First-principles data

We ran a collision-limit estimate on PBE0-D3(BJ) on the gas-phase reaction Rh(thd)(CO)2 → Rh(thd)(CO) + CO (thd: 2,2,6,6-tetramethyl-3,5-heptanedionato) (remark: not checked against measurements) and found that its log10 of an upper bound on the high-pressure rate constant in s⁻¹ (200 °C) is -6.5, its log10 of an upper bound on the high-pressure rate constant in s⁻¹ (300 °C) is -2.2 and its log10 of an upper bound on the high-pressure rate constant in s⁻¹ (400 °C) is 0.9.

We ran a collision-limit estimate on r2SCAN-D4//PBE0-D3(BJ) on the gas-phase reaction SiEt(NMe2)3 → Si(NMe2)3 + Et (remark: not checked against measurements) and found that its log10 of an upper bound on the high-pressure rate constant in s⁻¹ (200 °C) is -15.5, its log10 of an upper bound on the high-pressure rate constant in s⁻¹ (300 °C) is -9.2 and its log10 of an upper bound on the high-pressure rate constant in s⁻¹ (400 °C) is -4.8.

When the gas-phase reaction AgCl(NMe3) → AgCl + NMe3 is calculated with a collision-limit estimate on PBE0-D3(BJ) (remark: not checked against measurements), the log10 of an upper bound on the high-pressure rate constant in s⁻¹ (200 °C) is 3.8, the log10 of an upper bound on the high-pressure rate constant in s⁻¹ (300 °C) is 6.3 and the log10 of an upper bound on the high-pressure rate constant in s⁻¹ (400 °C) is 8.0.

We ran a collision-limit estimate on PBE0-D3(BJ) on the gas-phase reaction GaCl(NH2)2 → GaCl(NH2) + NH2 (remark: not checked against measurements) and found that its log10 of an upper bound on the high-pressure rate constant in s⁻¹ (200 °C) is -20.9, its log10 of an upper bound on the high-pressure rate constant in s⁻¹ (300 °C) is -14.0 and its log10 of an upper bound on the high-pressure rate constant in s⁻¹ (400 °C) is -9.3.